PBE run on monoclinic Ti₂VMoN₄ (space group Cm), +2.4% biaxial strain in the (010) plane finished: density of states within about 0.2 eV of the Fermi level = 0.469 states/eV per atom, energy relative to the unstrained cell = 15.93 meV/atom, mean in-plane stress, positive in tension = 10.87 GPa
PBE+D3(BJ) run on trigonal HgZnSbI (space group P3m1), on the lattice of HgZnAsI finished: density of states within about 0.2 eV of the Fermi level = 0.119 states/eV per atom